We ran optB86b-vdW on Pd2Ni2GeSi3 (Pm) (+3% biaxial strain in the (001) plane, other dimensions held) and found that its DOS near EF (about ±0.2 eV) is 0.299 states/eV per atom.

We ran LDA on Mn6SnBi (P-6m2) and found that its DOS near EF (about ±0.2 eV) is 1.010 states/eV per atom, its degree of spin polarisation around EF is -3.45 % and its maximum local spin moment is 2.123 μ_B.

When FePd6Au (P4/mmm) is calculated with revTPSS, the DOS near EF (about ±0.2 eV) is 0.930 states/eV per atom, the degree of spin polarisation around EF is -36.60 % and the maximum local spin moment is 3.348 μ_B.

We ran rSCAN on La₂In (P6₃/mmc, no. 194) and found that its DOS near EF (about ±0.2 eV) is 1.382 states/eV per atom.

We ran GGA-PBEsol on ScCuMn₂S₄ (P4/mmm, no. 123) and found that its DOS near EF (about ±0.2 eV) is 0.512 states/eV per atom, its degree of spin polarisation around EF is 34.88 % and its maximum local spin moment is 1.192 μ_B.

We ran LDA on Ga₂NI (P6̄m2, no. 187) and found that its DOS near EF (about ±0.2 eV) is 0.165 states/eV per atom.

We ran GGA-PBE on HfNbN₂ (P6̄m2, no. 187) and found that its DOS near EF (about ±0.2 eV) is 0.356 states/eV per atom and its mean magnitude of the group velocity on the Fermi surface is 4.453 10⁵ m/s.

When ThSi₂ (I4/mmm, no. 139) is calculated with GGA-PBEsol (remark: doubtful), the DOS near EF (about ±0.2 eV) is 0.705 states/eV per atom.

When TaNbCo₆ (P4/mmm, no. 123) (biaxially strained by +2.4% in the (100) plane) is calculated with GGA-PBEsol, the DOS near EF (about ±0.2 eV) is 1.096 states/eV per atom.

When HfSiGe2 (R3m) is calculated with GGA-PBE (remark: doubtful), the DOS near EF (about ±0.2 eV) is 0.235 states/eV per atom.

When VHfCN (R3m, no. 160) is calculated with LDA, the DOS near EF (about ±0.2 eV) is 0.443 states/eV per atom and the mean magnitude of the group velocity on the Fermi surface is 4.054 10⁵ m/s.

When Ta2Nb2MoC5 (R-3m) is calculated with GGA-PBE, the DOS near EF (about ±0.2 eV) is 0.400 states/eV per atom.

When Pt₃Al₄ (C2/m, no. 12) is calculated with GGA-PBEsol, the DOS near EF (about ±0.2 eV) is 0.387 states/eV per atom.

We ran PW91 on MgMoO₃ (Cmcm, no. 63) and found that its DOS near EF (about ±0.2 eV) is 0.607 states/eV per atom.

When Ag₃Sb (Pmm2, no. 25) (-1.6% [100] uniaxial strain) is calculated with GGA-PBEsol, the DOS near EF (about ±0.2 eV) is 0.277 states/eV per atom, the mean magnitude of the group velocity on the Fermi surface is 9.312 10⁵ m/s, the elastic strain energy is 1.253 meV per atom and the stress along the uniaxial loading direction (positive for tension) is -1.344 GPa.

When Fe3MnPtNi (P4mm) (-2.25% biaxial strain in the (001) plane) is calculated with LDA (VWN) (remark: doubtful), the DOS near EF (about ±0.2 eV) is 0.992 states/eV per atom, the degree of spin polarisation around EF is 0.42 % and the maximum local spin moment is 2.496 μ_B.

We ran LDA on ZrNiSi₂ (Pmn2₁, no. 31) (biaxially strained by +1.6% in the (001) plane) and found that its DOS near EF (about ±0.2 eV) is 0.265 states/eV per atom, its elastic strain energy is 6.922 meV per atom and its average in-plane normal stress (+ tensile, − compressive) is 5.051 GPa.

We ran vdW-DF2 on CuPt (P4/mmm, no. 123) (remark: doubtful) and found that its DOS near EF (about ±0.2 eV) is 0.826 states/eV per atom.

We ran r2SCAN+rVV10 on Ti₃VC₂N₂ (Cm, no. 8) and found that its DOS near EF (about ±0.2 eV) is 0.404 states/eV per atom.

We ran r²SCAN on TaSi₂C₃ (P3m1, no. 156) (biaxially strained by +0.5% in the (0001) plane) and found that its DOS near EF (about ±0.2 eV) is 0.333 states/eV per atom.

When BaCo₂As₂ (I4/mmm, no. 139) (P = 20 GPa) is calculated with optB88-vdW, the DOS near EF (about ±0.2 eV) is 0.735 states/eV per atom.

When L10 NiPt is calculated with GGA-PBE, the DOS near EF (about ±0.2 eV) is 1.509 states/eV per atom, the mean magnitude of the group velocity on the Fermi surface is 3.175 10⁵ m/s and the degree of spin polarisation around EF is -55.79 %.

We ran LDA on Au₄PbSiP₂Sb₂ (Amm2, no. 38) and found that its DOS near EF (about ±0.2 eV) is 0.338 states/eV per atom.

We ran GGA-PBEsol on SnGe₂Si₅ (P3m1, no. 156) (biaxially strained by +1.6% in the (0001) plane) and found that its DOS near EF (about ±0.2 eV) is 0.115 states/eV per atom.

When Ti2CN (R-3m) is calculated with r²SCAN, the DOS near EF (about ±0.2 eV) is 0.322 states/eV per atom and the mean magnitude of the group velocity on the Fermi surface is 6.172 10⁵ m/s.

We ran GGA-PBEsol on Sc2AgSiN4 (P-6m2) (remark: doubtful) and found that its DOS near EF (about ±0.2 eV) is 0.166 states/eV per atom.

When YReOs₂Si₂ (Cmmm, no. 65) (P = 6 GPa) is calculated with LDA, the DOS near EF (about ±0.2 eV) is 0.697 states/eV per atom.

When SrCaFeNbO6 (F-43m) is calculated with SCAN, the DOS near EF (about ±0.2 eV) is 0.386 states/eV per atom, the degree of spin polarisation around EF is -100 % and the maximum local spin moment is 0.904 μ_B.

When MnFeAl2 (P4/mmm) (-0.5% uniaxial strain along [100]) is calculated with GGA-PBEsol, the DOS near EF (about ±0.2 eV) is 0.799 states/eV per atom, the mean magnitude of the group velocity on the Fermi surface is 2.654 10⁵ m/s, the degree of spin polarisation around EF is -60.61 %, the maximum local spin moment is 2.105 μ_B, the elastic strain energy is 0.226 meV per atom and the stress along the uniaxial loading direction (positive for tension) is -0.882 GPa.

We ran WC on CsCl-type RuSi (remark: doubtful) and found that its DOS near EF (about ±0.2 eV) is 0.130 states/eV per atom.

We ran GGA-PBEsol on In₂Sb₂PAs₃ (Pmm2, no. 25) (remark: doubtful) and found that its DOS near EF (about ±0.2 eV) is 0.323 states/eV per atom.

When TmCuAs2 (P4/nmm) is calculated with GGA-PBE (remark: not the ground state), the DOS near EF (about ±0.2 eV) is 1.874 states/eV per atom, the degree of spin polarisation around EF is -78.90 % and the maximum local spin moment is 1.446 μ_B.